DFT results

compound & method & remark & result \\
\hline
amorphous Si36Ge14S50 & r²SCAN+rVV10 & a learned potential made the glass & mean Born charge (Ge) 0.90 e; mean Born charge (S) -1.53 e; mean Born charge (Si) 1.82 e \\
amorphous Ge₁₄Sb₁₈Te₅₁Se₁₇ (at.%) & r²SCAN+rVV10 & a learned potential made the glass & mean Born charge (Ge) 2.42 e; mean Born charge (Sb) 3.19 e; mean Born charge (Se) -1.99 e; mean Born charge (Te) -1.10 e \\
amorphous Ta₂O₅–TiO₂–BaO (55 mol% Ta₂O₅, 35.7 mol% TiO₂, 9.3 mol% BaO) & r²SCAN+rVV10 & a learned potential made the glass & mean Born charge (Ba) 2.98 e; mean Born charge (O) -2.50 e; mean Born charge (Ta) 6.25 e; mean Born charge (Ti) 4.94 e \\
amorphous Al82Si18 oxynitride with 50% N & r²SCAN+rVV10 & a learned potential made the glass & mean Born charge (Al) 2.72 e; mean Born charge (N) -2.34 e; mean Born charge (O) -2.03 e; mean Born charge (Si) 3.07 e \\
amorphous Al65Ti19Hf16 oxide & r²SCAN+rVV10 & a learned potential made the glass & mean Born charge (Al) 2.96 e; mean Born charge (Hf) 4.76 e; mean Born charge (O) -2.11 e; mean Born charge (Ti) 4.35 e \\
amorphous Ti50Si24La13Nb13 oxide & r²SCAN+rVV10 & a learned potential made the glass & mean Born charge (La) 4.47 e; mean Born charge (Nb) 5.98 e; mean Born charge (O) -2.35 e; mean Born charge (Si) 3.87 e; mean Born charge (Ti) 4.87 e \\
amorphous Ge₈Sb₃₉Te₅₃ (at.%) & r²SCAN+rVV10 & a learned potential made the glass & mean Born charge (Ge) 2.33 e; mean Born charge (Sb) 2.83 e; mean Born charge (Te) -2.44 e \\
amorphous HfO₂–BaO (89 mol% HfO₂, 11 mol% BaO) & r²SCAN+rVV10 & a learned potential made the glass & mean Born charge (Ba) 2.87 e; mean Born charge (Hf) 4.83 e; mean Born charge (O) -2.44 e \\
amorphous Ge₄₄Te₁₂Se₄₄ (at.%) & r²SCAN+rVV10 & a learned potential made the glass & mean Born charge (Ge) 2.19 e; mean Born charge (Se) -1.81 e; mean Born charge (Te) -1.40 e \\
amorphous Te₅₇.₁₄Sb₂₈.₅₇Ge₁₄.₂₉ & r²SCAN+rVV10 & a learned potential made the glass & mean Born charge (Ge) 2.33 e; mean Born charge (Sb) 3.43 e; mean Born charge (Te) -2.30 e \\
amorphous As17Ge16Se67 & r²SCAN+rVV10 & a learned potential made the glass & mean Born charge (As) 1.71 e; mean Born charge (Ge) 2.46 e; mean Born charge (Se) -1.03 e \\
amorphous HfO₂–Al₂O₃–ZrO₂–TiO₂ (66.3 mol% HfO₂, 10.5 mol% Al₂O₃, 17.7 mol% ZrO₂, 5.5 mol% TiO₂) & r²SCAN+rVV10 & a learned potential made the glass & mean Born charge (Al) 3.02 e; mean Born charge (Hf) 4.95 e; mean Born charge (O) -2.40 e; mean Born charge (Ti) 4.58 e; mean Born charge (Zr) 5.00 e \\
amorphous H₃₁N₃₉Si₃₀ (2.412 g/cc) & r²SCAN+rVV10 & a learned potential made the glass & mean Born charge (H) -0.02 e; mean Born charge (N) -2.22 e; mean Born charge (Si) 2.90 e \\
amorphous Ge₂₈Se₃₉S₃₃ (at.%) & r²SCAN+rVV10 & a learned potential made the glass & mean Born charge (Ge) 2.41 e; mean Born charge (S) -1.21 e; mean Born charge (Se) -0.71 e \\
amorphous Si₀.₇₈Zr₀.₂₂O₁.₂₄N₀.₅₁ & r²SCAN+rVV10 & a learned potential made the glass & mean Born charge (N) -2.28 e; mean Born charge (O) -1.98 e; mean Born charge (Si) 3.34 e; mean Born charge (Zr) 4.56 e \\
amorphous Ge40Ga25Se35 & r²SCAN+rVV10 & a learned potential made the glass & mean Born charge (Ga) 2.32 e; mean Born charge (Ge) 0.49 e; mean Born charge (Se) -2.23 e \\